First-principles data

[PBE0-D3(BJ) on r2SCAN+rVV10 geometries] non-crystalline Zn2SiO4, reaction Si-O + HCl → Si-Cl + H-O of one molecule with one Si-O bond, at one 1.65 Å bond picked for a low transition state, with the attacked Si bonded to 4 O, and the leaving O to 1 Si and 3 Zn at angles of 89°, 121° and 123° to the bond (remark: a learned potential made the glass): computed HOMO–LUMO gap at Γ of the initial molecule-free cell = 4.85 eV
[hybrid DFT (HSE06)] HfZrO4 [#7], magnesium–silicon complex (Mg_{Hf}–Si_{Hf}), polar orthorhombic phase, Hf and Zr in alternate (001) planes, charge -1, spin 1/2, about C1 symmetry, nucleus: Hf with 7 O at 2.08 to 2.22 Å, 3.51 Å from the atom with the most spin (remark: this charge is never the stable one): net spin within the atom's Voronoi cell = -0.002 electrons, integrated d spin density inside the atomic PAW sphere = -0.001 electrons
[hybrid DFT (HSE06)] sapphire (Al2O3), carbon–vacancy complex (C_{Al}–V_{Al}), charge +1, spin 3/2, about C1 symmetry, nucleus: O with 4 Al at 1.86 to 2.04 Å, 9.98 Å from the atom with the most spin (remark: a state with opposed spins is lower; the ground state is unsure): p-orbital spin population in the atom's PAW sphere = 0.120 electrons
[HSE06 on r2SCAN geometries] amorphous indium-zinc oxide (5:1 In:Zn), In atom (bonded to 5 O; 3.66 Å from the defect) at an O vacancy with one H 3.7 Å away (charge -1; as H on metal; the missing O was bonded to 3 In; the metals nearest to the vacant site are In at 1.9 Å, In at 2.0 Å, In at 2.4 Å, In at 2.7 Å and Zn at 4.0 Å) (remark: such values missed their lab check, which had only other elements; a learned potential made the glass; the structure isn't a minimum in HSE06; it may ionize in a larger cell; metals trap two of the electrons, and in HSE06 such forms are almost never as stable as charge +1): QCC C_Q for In-115 = -232 MHz
[DFT (r2SCAN)] WSi2 [#139], silicon vacancy (V_{Si}) (remark: not checked against measurements): ΔV_m (c axis) = 4.7 Å3, attempt frequency ν* along the c axis (Vineyard) = 5.7 THz, modulus of the saddle-point imaginary phonon frequency for c-axis migration = 5.6 THz
[CCSD(T)//ωB97X-D3(BJ)] gas-phase dissociative ionization e⁻ + SeMe(NHtBu) → Se(NHtBu)⁺ + CH3 + 2 e⁻ (remark: not checked against measurements): thermochemical reaction threshold ΔE(0 K) = 9.93 eV
[DFT (r2SCAN)] amorphous phase of In-Ga-Zn-O with 2:1:3 cation stoichiometry, Zn atom (bonded to 4 O at 1.90 to 2.06 Å) (the higher in coupling of 2 such), defect-free, quenched sample 5 (remark: such values missed their lab check; a learned potential made the glass): zinc-67 quadrupolar coupling C_Q = 30.4 MHz, asymmetry parameter η of the electric field gradient tensor = 0.80
[PBE0-D3(BJ)/SMD//B3LYP-D4] the aqueous cleavage of the Si-O bond of SiF3-OSiH3 (a cluster model of SiO2) by water, 1 further explicit water, in pure water, associative path (remark: this method missed its lab check; no saddle was found, so a constrained structure stands in for it): ΔG‡(TS1) vs. separated reactants (Si–O formation, 25 °C) = 20.8 kJ mol⁻¹
[RPBE on rescaled rev-vdW-DF2 geometries] Ni in place of one Ru atom 4.4 Å below the Ru(10-11) surface (remark: the same calculation in rev-vdW-DF2 missed its lab check on pure metals): substitutional formation energy referenced to ferromagnetic solid Ni and to solid Ru = 0.34 eV
[r2SCAN on HSE06 geometries] 2H-AlN, zirconium substitutional on aluminum (Zr_{Al}), charge 0, spin 1/2, about Cs symmetry, nucleus: Al with 4 N at 1.87 to 1.91 Å, 3.3 Å from the atom with the most spin (remark: the isotropic part lacks core polarization): ²⁷Al Fermi contact coupling A_iso = 19.5 MHz, b(²⁷Al) = (A_∥ − A_iso)/2 = 1.57 MHz
[DFT-PBEsol] Ta→Al substitution (Ta in place of Al) at the Σ3 (111)[1-10] symmetric tilt GB in CsCl-structure RuAl, one solute atom per 0.62 nm² (remark: not checked against measurements): ΔE_seg for the lowest-energy segregation site, bulk RuAl substitutional reference (negative = attractive) = 0.56 eV
[r2SCAN on r2SCAN+rVV10 geometries] α-cristobalite SiO2(101) with 4.9 Q³ silanols/nm², intact adsorbed HNEtMe, coverage 0.61 per nm² (remark: at best metastable, as a reacted form is lower): vacuum-level shift upon adsorption (vs. the adsorbate-free surface) = -0.51 eV